Computed values

Crystal, Symmetry, Method, Remark, Result
trigonal PdFeRe, P3m1, HSE06, not the ground state; doubtful, Debye temperature ΘD from the average sound velocity 385.6 K
trigonal InNaS2, P3m1, LDA, -, average electron effective mass 0.18 m0